tetragonal KBaSeBr in P4/mmm was studied in PBEsol, where its long-wavelength refractive index (mean over directions) equals 2.014 and its birefringence (extraordinary less ordinary index) equals -0.167.

ScCu2GaO4 in P-3m1 was studied in PBEsol, where its long-wavelength refractive index (mean over directions) equals 2.463.

Within PBEsol, Al3B4N7 in R3m is found to have a long-wavelength refractive index (mean over directions) of 2.211 and a birefringence (extraordinary less ordinary index) of -0.005.

trigonal lithium lead selenide Li₂PbSe₂ in P3̄m1 was studied in PBEsol, where its long-wavelength refractive index (mean over directions) equals 2.870.

Within PBEsol, rhombohedral scandium copper sulfide ScCuS₂ in R3m is found to have a long-wavelength refractive index (mean over directions) of 3.311.

Within PBEsol, ScGa3Al2N6 in P-4m2 is found to have a long-wavelength refractive index (mean over directions) of 2.391 and a birefringence (extraordinary less ordinary index) of 0.004.

Within PBEsol, BeGeN2 in I-42d is found to have a long-wavelength refractive index (mean over directions) of 2.306 and a birefringence (extraordinary less ordinary index) of 0.018.

Sc2O2S in P-3m1 was studied in PBEsol, where its long-wavelength refractive index (mean over directions) equals 2.543 and its birefringence (extraordinary less ordinary index) equals -0.030.

Within PBEsol, Ca2SSe in R-3m (+0.75% biaxial strain in the (0001) plane) is found to have a long-wavelength refractive index (mean over directions) of 2.350 and a birefringence (extraordinary less ordinary index) of -0.009.

Within PBEsol, KIrS2 in P-3m1 is found to have a long-wavelength refractive index (mean over directions) of 2.975.

Within PBEsol, tetragonal cesium calcium arsenide CsCaAs in P4/nmm is found to have a long-wavelength refractive index (mean over directions) of 2.510.

Within PBEsol, rhombohedral LuAlB₂O₆ in R3̄ is found to have a long-wavelength refractive index (mean over directions) of 1.852 and a birefringence (extraordinary less ordinary index) of -0.085.

CdGa2O4 in P-42m was studied in PBEsol, where its long-wavelength refractive index (mean over directions) equals 2.005.

Within PBEsol, Ca2CuO2Cl in R-3m is found to have a long-wavelength refractive index (mean over directions) of 1.995 and a birefringence (extraordinary less ordinary index) of -0.109.

Within r²SCAN+D3(BJ), orthorhombic calcium tin selenide CaSn₂Se₃ in Immm (shear strain of +1.5% between the [001] and [010] directions) (remark: doubtful) is found to have a long-wavelength refractive index (mean over directions) of 3.976.

Within PBEsol, tetragonal sodium tantalum nitride NaTaN₂ in I4̄2d is found to have a long-wavelength refractive index (mean over directions) of 2.384 and a birefringence (extraordinary less ordinary index) of 0.191.

rhombohedral potassium yttrium sulfide KYS₂ in R3m was studied in PBEsol, where its long-wavelength refractive index (mean over directions) equals 2.230 and its birefringence (extraordinary less ordinary index) equals -0.280.

Mg3ZnSi2O8 in R-3m was studied in PBEsol, where its long-wavelength refractive index (mean over directions) equals 1.829 and its birefringence (extraordinary less ordinary index) equals -0.032.

rhombohedral calcium lead telluride CaPbTe₂ in R3̄m was studied in PBEsol, where its long-wavelength refractive index (mean over directions) equals 3.323.

Within PBEsol, rhombohedral lead hafnium zirconium oxide Pb₂HfZrO₆ in R3 is found to have a long-wavelength refractive index (mean over directions) of 2.272.

Within PBEsol, LiAlC2O6 in R-3 is found to have a long-wavelength refractive index (mean over directions) of 1.704 and a birefringence (extraordinary less ordinary index) of -0.222.

Within PBEsol, tetragonal CsLi₂TeI in I4mm is found to have a long-wavelength refractive index (mean over directions) of 2.036 and a birefringence (extraordinary less ordinary index) of -0.027.

trigonal Sr₃Ti₂GeO₉ in P3̄m1 was studied in PBEsol, where its long-wavelength refractive index (mean over directions) equals 2.353 and its birefringence (extraordinary less ordinary index) equals -0.018.

Within PBEsol, tetragonal ordered Ca₀.₂₅Sr₀.₇₅S in P4/mmm is found to have a long-wavelength refractive index (mean over directions) of 2.221 and a birefringence (extraordinary less ordinary index) of 0.002.